{"formula": "C at the (20-21)[1-210] symmetric tilt grain boundary of hcp Ru", "case": "substitutional at a Ru site 1.9 Å from the GB plane, one solute per 0.72 nm²", "xc": "DFT-r2SCAN", "remark": "this method missed its lab check", "segregation energy from an interstitial site in bulk Ru (negative if bound) [eV]": 0.23}
{"formula": "B at the coincidence interface of Ru(0001) with N-terminated WC-type TaN(0001)", "case": "most stable interstitial site, one solute atom per 1.01 nm², matched at 16:13 surface cells, rotated by 13.9°, TaN strained by 2.2% and 2.2%", "xc": "DFT-r2SCAN", "remark": "not checked against measurements; an idealized interface, with no sites tried inside the TaN", "segregation energy from an interstitial site in bulk Ru (negative if bound) [eV]": -0.73}